First-principles data

[transition-state theory on optB88-vdW//r2SCAN+rVV10] clean Ru(0001), reaction Ru(EtCp)2 → C14H17Ru* + H* (by C-H scission; Ru(EtCp)2 = bis(ethylcyclopentadienyl)ruthenium) at a full inhibitor layer of chlorotrimethylsilane (bound by SiMe3Cl → SiC3H8Cl* + ½ H2; 1.9 per nm²), less one molecule per cell,, A = 1.57 nm², P = 10 Pa (remark: not checked against measurements; an unconfirmed saddle; the inhibitors move aside, over an unknown barrier; the reference layer relaxed to a lower form; with estimated vibrations): Arrhenius activation energy of the reaction from the adsorbed state (250 °C) = 0.53 eV, log10 of the rate constant of the reaction from the adsorbed state in s⁻¹ (250 °C) = 8.0, log10 of the reverse rate constant in s⁻¹ (250 °C) = 10.5, log10 of the reaction probability per collision (250 °C) = 0.0
[harmonic transition-state theory on r2SCAN+rVV10//rev-vdW-DF2] C2H6* dissociation to 2 CH3* on the Si termination of CoSi2(111) (remark: the same calculation in rev-vdW-DF2 missed its lab check on barriers; only an estimate, as no saddle converged): log10 of the forward rate constant in s⁻¹ (200 °C) = -12.2, log10 of the forward rate constant in s⁻¹ (300 °C) = -7.9, log10 of the forward rate constant in s⁻¹ (400 °C) = -4.8, log10 of the backward rate constant in s⁻¹ (300 °C, per site at unit coverages) = -11.9, log10 of the reaction probability per collision from the gas (300 °C) = -20.1